First-principles data

Cs<sub>2</sub>Sr<sub>2</sub>SbP (space group P4mm) by r²SCAN+rVV10 → size of the Sb NMR quadrupolar coupling C<sub>Q</sub> 76.0 MHz, highest Sb NQR frequency 22.8 MHz, principal component of the electric field gradient at the phosphorus site 0.87 ×10²¹ V/m², asymmetry parameter η of the P EFG tensor 0.00
Cu-Ag compound CuAg<sub>8</sub> (space group Immm) by r2SCAN → interband contribution to ε<sub>2</sub> at 0.5 eV 5.2, interband contribution to ε<sub>2</sub> at 0.75 eV 1.4, interband contribution to ε<sub>2</sub> at 1 eV 0.57, interband contribution to ε<sub>2</sub> at 1.25 eV 0.30, interband contribution to ε<sub>2</sub> at 1.5 eV 0.17, interband contribution to ε<sub>2</sub> at 2 eV 0.46
Heusler Co<sub>2</sub>TiGa by r2SCAN → avg. Bader charge (Co) -0.65 e, avg. Bader charge (Ti) 1.36 e, avg. Bader charge (Ga) -0.05 e
La2Pt6ZnP (space group Pmmn) by r2SCAN → size of the Zn NMR quadrupolar coupling C<sub>Q</sub> 19.7 MHz, highest Zn NQR frequency 5.90 MHz, principal component of the electric field gradient at the phosphorus site 0.73 ×10²¹ V/m², asymmetry parameter η of the P EFG tensor 0.77
RbLiHfO3 (space group Cmcm) by r²SCAN shifted to the HSE06 gap → static refractive index n(0) 1.81, high-frequency relative permittivity 3.27, refractive index n (λ = 589 nm) 1.83, birefringence Δn at long wavelengths 0.107, birefringence at a wavelength of 589 nm 0.115, Abbe value 46
Mg-Cu-Al compound MgCu<sub>4</sub>Al<sub>8</sub> (space group I4/mmm) by r2SCAN (remark: metallic, and in good metals electrons carry most of the heat) → B/G 1.86, longitudinal sound velocity 6.56 km s⁻¹, shear wave velocity 3.67 km s⁻¹, average elastic wave velocity v<sub>m</sub> 4.09 km s⁻¹, T<sub>Debye</sub> 496 K, amorphous limit of the lattice thermal conductivity 1.3 W/m-K
Zr<sub>2</sub>Ti<sub>2</sub>SbAs (space group I4mm) by r2SCAN → mean Zr Bader volume 17.0 Å3, mean Ti Bader volume 13.4 Å3, mean Sb Bader volume 29.3 Å3, mean As Bader volume 24.8 Å3
Ir-In-Ga compound IrInGa (space group Pnma) by r2SCAN → Ir-5d N(E<sub>F</sub>) per eV per Ir atom 0.31, In-5s N(E<sub>F</sub>) per eV per In atom 0.054, In-5p N(E<sub>F</sub>) per eV per In atom 0.20, Ga-4s N(E<sub>F</sub>) per eV per Ga atom 0.029, Ga-4p N(E<sub>F</sub>) per eV per Ga atom 0.19
LiPbP (space group R-3m) by r²SCAN+rVV10 → Pb 6s orbital occupancy per atom 1.8, barycentre of the filled part of the Pb 6s band referenced to the valence band edge E<sub>v</sub> -8.51 eV, Pb 6p orbital occupancy per atom 2.0, P 3p orbital occupancy per atom 4.1, barycentre of the filled part of the P 3p band referenced to the valence band edge E<sub>v</sub> -2.88 eV
C<sub>19</sub>H<sub>17</sub>NaO<sub>19</sub>Zn<sub>3</sub> (space group P1) by r²SCAN+rVV10 → principal component of the electric field gradient at the sodium site 1.10 ×10²¹ V/m², asymmetry parameter η of the Na EFG tensor 0.56, size of the Na NMR quadrupolar coupling C<sub>Q</sub> 2.77 MHz, highest Na NQR frequency 1.46 MHz
potassium hexachloroniobate(V) (space group C2/c) by r²SCAN+rVV10 → effective hole mass along a direction tilted 3° from the normal to the b–c plane 3.2 m₀, valence-band hole effective mass at an angle of 3° to c 6.9 m₀, hole effective mass along b 7.7 m₀
NaCuSe (space group P4/nmm) by r2SCAN → splitting of the top two valence bands 0.00 eV